First-principles data

Within the study of adsorption in HSE06 (starting from r2SCAN's structures), the (001) surface of TiPd4Zn3 (P21/m) (slab: large) is found to have a ΔE_O* (HSE06) of 1.21 eV, an energy of adsorption of CO from the Heyd–Scuseria–Ernzerhof (HSE06) functional of -0.84 eV and a HSE06 adsorption energy of O relative to that of CO of 2.05 eV. BeIn2SiS4 (#13) was studied in DFT-r2SCAN, where its mean atomic volume equals 23.8 A^3/atom. Within r2SCAN+rVV10, Hg6SiAs2S2F6 (#156) is found to have a B_0 of 23 GPa. Within DFT-r2SCAN, the (001) surface of MgRh3Ge2 (Pnma) is found to have an E_vac − E_F of 4.27 eV. Within DFT-r2SCAN, Ca3Lu2O6 (#12) is found to have a ρ_calc of 5.95 g/cm^3, a signed distance to the hull of all other phases (positive above) of 86 meV per atom and an E_coh of 6.33 eV/atom. Within DFT-r2SCAN, the (001) Cu2O surface (#141) (slab: large) is found to have a H adsorption energy (r2SCAN) of 0.59 eV. Within DFT (LDA), TiGaAlGe (P4/nmm) is found to have a net spin moment of 0.00 μB per atom. Sr5N3 (#12) was studied in r2SCAN+rVV10, where its net spin moment equals 0.00 μB per atom. Within r2SCAN+U, La8Mo8O35 (P-1) is found to have a G of 39 GPa and a Young's modulus (Y) of 101 GPa. Ni4Ir2Pt4Cu18Ga4C (P2/m) (no spin) was studied in r2SCAN+rVV10, where its ρ_calc equals 11.80 g/cm^3, its E_coh equals 4.75 eV/atom and its density of states at the Fermi level equals 0.351 per eV per atom. Within r2SCAN+rVV10, KCoGa6 (#123) is found to have a B_0 of 61 GPa. Within DFT-r2SCAN, Ta13C12Sb (#166) is found to have a net spin moment of 0.00 μB per atom. RhPd3In3Ga (P4/nmm) was studied in DFT-r2SCAN, where its mean atomic volume equals 16.4 A^3/atom. the (001) Cu2Ni4(TeO6)(TeO3)2 surface (#2) was studied in r2SCAN+U, where its cation-site H2O adsorption energy equals -0.93 eV, its cation-site NH3 adsorption energy equals -1.35 eV and its E_ads(H2O) − E_ads(NH3) on a metal or metalloid ion equals 0.42 eV. Within r2SCAN+D4, AlTiTe3Cl (#6) is found to have a G of 10 GPa and a Young's modulus (Y) of 24 GPa. Ag16ZnIn15Se16S15At (P1) was studied in HSEsol, where its E_f equals -0.53 eV/atom. Within DFT-r2SCAN, CaTe (P63/mmc) is found to have a net spin moment of 0.00 μB per atom. BeGeAs2 (#122) was studied in DFT-r2SCAN, where its calculated direct gap E_g^dir equals 1.37 eV and its calculated energy gap including spin-orbit interaction equals 0.82 eV. Within r2SCAN+rVV10, In4SbTe3 (#139) is found to have a calculated E_g of 0.00 eV. VNi5Ge3 (#193) was studied in DFT-r2SCAN, where its ρ_calc equals 8.68 g/cm^3, its signed distance to the hull of all other phases (positive above) equals 34 meV per atom, its E_coh equals 4.67 eV/atom and its density of states at the Fermi level equals 0.49 per eV per atom. FeNi15Zn4 (#2) was studied in DFT-r2SCAN, where its E_f equals -0.04 eV/atom. Within DFT-r2SCAN, KLiPt4Al8 (R-3m) is found to have a calculated E_g of 0.00 eV. Within DFT (LDA), SrRh6SbAs3 (#187) is found to have a net spin moment of 0.00 μB per atom. Within DFT-HSE06, Ga2GeO5 (Pbam) is found to have a mean atomic volume of 11.6 A^3/atom.